{"formula": "AlN (aluminum nitride)", "case": "complex of an oxygen dopant on a nitrogen site and a zirconium dopant on an aluminum site, charge 0, spin 1, about Cs symmetry, nucleus: N with 4 Al at 1.91 to 1.93 Å and 1 Zr at 2.69 Å, 2.69 Å from the atom with the most spin", "xc": "r2SCAN on HSE06 geometries", "remark": "the ground state is unsure", "quadrupolar coupling constant CQ for nitrogen-14 [MHz]": 0.85, "Voronoi atomic spin population ρ [electrons]": 0.096}
{"formula": "VSi2 (vanadium disilicide)", "sg": "P6222", "case": "freestanding 1.48 nm thick membrane with (0001) surface orientation, made, 7 atomic layers, 300 K, current along [10-10]", "xc": "RPBE on rescaled r2SCAN geometries", "remark": "not checked against measurements", "Sharvin conductance per unit width with EF shifted by -0.2 eV [G₀/nm]": 6.43, "Sharvin conductance per unit width with EF shifted by -0.1 eV [G₀/nm]": 6.17, "Sharvin conductance per unit width with EF shifted by +0.1 eV [G₀/nm]": 6.14, "Sharvin conductance per unit width with EF shifted by +0.2 eV [G₀/nm]": 6.06}
{"formula": "bixbyite In2O3", "sg": "Ia-3", "case": "N on O's site next to W on In's site, in its lowest form at each charge", "xc": "hybrid DFT (HSE06)", "remark": "the pair may not be bound; not checked against measurements", "ε(+4/+2) − E_VBM at ΔV/V = -1.5% (hydrostatic) [eV]": 0.471, "ε(+4/+2) − E_VBM at ΔV/V = +1.5% (hydrostatic) [eV]": 0.634, "defect level (+4/+2) above Ev with -2% biaxial strain in the (001) plane, in the energetically preferred orientation [eV]": 0.440, "defect level (+4/+2) above Ev with +2% biaxial strain in the (001) plane, in the energetically preferred orientation [eV]": 0.666, "(+4/+2) charge transition level above the VBM at -1% strain under uniaxial stress along [110], most favorable defect orientation [eV]": 0.545, "(+4/+2) charge transition level above the VBM at +1% strain under uniaxial stress along [110], most favorable defect orientation [eV]": 0.572}
{"formula": "Cu (fcc) sigma-9 (114)[1-10] symmetric tilt boundary containing Ta", "case": "substituting for Cu 1.0 Å from the boundary plane, one solute atom per 1.08 nm²", "xc": "DFT (r2SCAN)", "remark": "this method missed its lab check", "segregation energy relative to a substitutional site in bulk Cu (negative = favorable segregation) [eV]": -0.10}
{"formula": "Pd2Al3", "sg": "P-3m1", "case": "N at a vacancy of Pd near Pd on Al's site, replacing one 1a Al atom", "xc": "DFT (r2SCAN)", "remark": "probably only metastable against splitting into two defects", "N offset from the closest perfect-lattice Pd site [Å]": 1.32}
{"formula": "amorphous In-Ga-Zn oxide (In:Ga:Zn = 3:1:2)", "case": "O atom (neighbours Zn at 1.98 Å (which has 4 O), Zn at 2.08 Å (4 O), In at 2.14 Å (6 O), In at 2.16 Å (6 O)), defect-free, quenched sample 6, 1 eV broadening, energy scale calibrated to ZnO's measured peak", "xc": "LAK with a full core hole on r2SCAN geometries", "remark": "not checked against measurements; a learned potential made the glass", "O K-edge XAS peak cross-section (1st of 3 peaks) [Mb]": 0.87, "O K-edge absorption cross section at the 2nd of 3 peaks [Mb]": 0.94, "maximum cross-section of the 3rd of 3 peaks in the O K-edge absorption spectrum [Mb]": 0.78}
{"formula": "Si(111) with a full monolayer of atomic H in atop positions", "case": "ordered monolayer of the alkene C8H3F5 (Si-H* + R-CH=CH2 → Si-CH2CH2R*, R = pentafluorophenyl), 3.13 molecules per nm², 2 per cell", "xc": "optB88-vdW on rev-vdW-DF2 geometries", "remark": "not checked against measurements", "grafting energy per molecule from the vapour onto the ungrafted surface (favourable when negative) [eV]": -1.86}
{"formula": "rutile germanium dioxide", "sg": "P42/mnm", "case": "complex of a gallium dopant on a germanium site and a silicon dopant on a germanium site, charge +1, spin 1, about Cs symmetry, nucleus: O with 1 Si at 1.83 Å and 2 Ge at 1.92 Å, 4.86 Å from the atom with the most spin, mean of 2 alike", "xc": "hybrid DFT (HSE06)", "p contribution to the site's PAW-sphere spin magnetisation [electrons]": 0.051}
{"formula": "restructured a-SiO2 with OH groups after adsorption of 0.7 HCl molecules per nm²", "case": "1.45 nm² cell", "xc": "r2SCAN+rVV10", "remark": "a rebuilt layer, which a real surface needn't reach; one patch of a glass that a learned potential made", "avg. Bader partial charge, added Cl on 1 Si [e]": -0.80, "d(Cl-Si), mean for added Cl bonded to 1 Si [Å]": 2.044}
{"formula": "amorphous oxide of In and Zn in the atomic ratio 5:1", "case": "O atom (bonded to 4 In; 3.51 Å from the defect) at interstitial H (charge -1; as a hydroxyl; nearest metals In at 2.6 Å, In at 2.7 Å, In at 2.7 Å, In at 3.0 Å and In at 3.1 Å)", "xc": "LAK on r2SCAN geometries", "remark": "such values missed their lab check; a learned potential made the glass; it may ionize in a larger cell; metals trap two of the electrons, and in HSE06 such forms are almost never as stable as charge +1; includes a lasting rearrangement of the glass", "nuclear quadrupole coupling constant C_Q of ¹⁷O [MHz]": -2.29}
{"formula": "hydroxylated MgO(111), with 13.1 bridging OH per nm²", "case": "Si atom (bonded to 2 H and 2 Cl, and to O of the surface) of intact adsorbed SiH2Cl2, coverage 1.09 per nm²", "xc": "HSE06 ΔSCF on r2SCAN+rVV10 geometries", "remark": "its lab check passed, but had no case like this; at best metastable, as a reacted form is lower; a bond of the surface opens", "binding energy Eb of the silicon 2p3/2 level with respect to the vacuum level of the surface without adsorbates (calibrated to one measured line) [eV]": 104.94}
{"formula": "InP (indium phosphide)", "case": "complex of a boron dopant on an indium site and hydrogen in an interstitial position, charge +1, C3v symmetry, local vibrational mode: the 9th highest of 10, mostly of atoms other than the defect's H and B, in a phonon gap", "xc": "DFT (r2SCAN)", "fraction of the mode's kinetic energy on a P atom 1.97 Å from the defect's B atom (3rd largest fraction among 3 such atoms)": 0.02, "fractional contribution of the defect's hydrogen atom to the kinetic energy of the mode": 0.02}